One impact of a neutral 15 eV He atom on bare W(100) (incident along the normal, on a line that passes 0.42 Å from W at the top and 1.76 Å from W 1.5 Å below the top, slab at 0 K) was studied in r²SCAN molecular dynamics (remark: one trajectory, not a mean), where its kinetic energy of the retained atoms at the end of the 91 fs run equals 0.30 eV, its ΔE_pot at end of run (91 fs) equals 0.66 eV and its energy lost to the surrounding solid (modeled as damping) by the end of the simulation at 91 fs equals 0.01 eV.
One impact of a neutral 6.8 eV Xe atom on bare Pt(111) (incident at 45° from the normal, on a line that passes 1.61 Å from Pt at the top and 1.20 Å from Pt at the top, slab at 0 K) was studied in r²SCAN molecular dynamics (remark: one trajectory, not a mean), where its kinetic energy of the retained atoms at the end of the 439 fs run equals 0.68 eV, its ΔE_pot at end of run (439 fs) equals 1.11 eV and its energy lost to the surrounding solid (modeled as damping) by the end of the simulation at 439 fs equals 0.78 eV.
Within r²SCAN molecular dynamics, one impact of a neutral 25 eV O atom on pristine copper (111) surface (perpendicular incidence, nominal impact point 0.1 Å from the topmost Cu, incidence axis 0.10 Å from Cu in the top layer and 1.36 Å from Cu 2.1 Å below that layer, T_s = 0 K) (remark: one trajectory, not a mean) is found to have a kinetic energy of the retained atoms at the end of the 172 fs run of 4.94 eV, a ΔE_pot at end of run (172 fs) of 7.16 eV and an energy lost to the surrounding solid (modeled as damping) by the end of the simulation at 172 fs of 3.85 eV.
Within r²SCAN molecular dynamics, one impact of a neutral 25 eV Ne atom on bare monoclinic HfO2(-111) (incident along the normal, aimed at a point 0.1 Å from the highest Hf atom, on a line that passes 1.69 Å from O at the top and 0.10 Å from Hf 0.9 Å below the top, slab at 0 K) (remark: one trajectory, not a mean) is found to have a kinetic energy of the retained atoms at the end of the 137 fs run of 2.89 eV, a ΔE_pot at end of run (137 fs) of 5.97 eV and an energy lost to the surrounding solid (modeled as damping) by the end of the simulation at 137 fs of 0.20 eV.
Within r²SCAN molecular dynamics, one impact of a neutral 42 eV Ar atom on (0001) plane of graphite (incident along the normal, aimed at a point 0.1 Å from the middle of the widest gap between the top atoms, on a line that passes 1.32 Å from C at the top and 1.36 Å from C at the top, slab at 0 K) (remark: the total energy wasn't well conserved; the whole top sheet rose, which only so small a cell allows; one trajectory, not a mean) is found to have a kinetic energy of the retained atoms at the end of the 380 fs run of 10.06 eV, a ΔE_pot at end of run (380 fs) of 13.66 eV and an energy lost to the surrounding solid (modeled as damping) by the end of the simulation at 380 fs of 15.16 eV.
One impact of a neutral 25 eV Ar atom on a-SiO₂ (free OH areal density 1.4 nm⁻²) (incident along the normal, aimed at a point 0.1 Å from the middle of the widest gap between the top atoms, on a line that passes 0.78 Å from O 3.4 Å below the top and 1.48 Å from Si 3.7 Å below the top, slab at 0 K) was studied in r²SCAN molecular dynamics (remark: the total energy wasn't well conserved; one trajectory, not a mean; a learned potential made the glass), where its kinetic energy of the retained atoms at the end of the 322 fs run equals 7.43 eV, its ΔE_pot at end of run (322 fs) equals 7.62 eV and its energy lost to the surrounding solid (modeled as damping) by the end of the simulation at 322 fs equals 6.68 eV.
Within r²SCAN molecular dynamics, one impact of a neutral 5 eV Cl atom on single-layer MoS₂ (incident along the normal, aimed at a point 0.1 Å from the highest Mo atom, on a line that passes 1.77 Å from S at the top and 1.80 Å from S at the top, slab at 0 K) (remark: one trajectory, not a mean) is found to have a kinetic energy of the retained atoms at the end of the 222 fs run of 1.75 eV, a ΔE_pot at end of run (222 fs) of 1.74 eV and an energy lost to the surrounding solid (modeled as damping) by the end of the simulation at 222 fs of 0.06 eV.
Within r²SCAN molecular dynamics, one impact of a neutral 35 eV Ar atom on clean Si(100)-p(2×2) with buckled dimers (incident along the normal, on a line that passes 1.79 Å from Si at the top and 0.84 Å from Si 1.4 Å below the top, slab at 0 K) (remark: one trajectory, not a mean) is found to have a kinetic energy of the retained atoms at the end of the 517 fs run of 7.76 eV, a ΔE_pot at end of run (517 fs) of 13.47 eV and an energy lost to the surrounding solid (modeled as damping) by the end of the simulation at 517 fs of 12.17 eV.
Within r²SCAN molecular dynamics, one impact of a neutral 25 eV F atom on pristine molybdenum (110) surface (perpendicular incidence, nominal impact point 0.1 Å from the topmost Mo, incidence axis 0.10 Å from Mo in the top layer and 1.47 Å from Mo 2.1 Å below that layer, T_s = 0 K) (remark: one trajectory, not a mean) is found to have a kinetic energy of the retained atoms at the end of the 294 fs run of 4.04 eV, a ΔE_pot at end of run (294 fs) of 6.29 eV and an energy lost to the surrounding solid (modeled as damping) by the end of the simulation at 294 fs of 3.16 eV.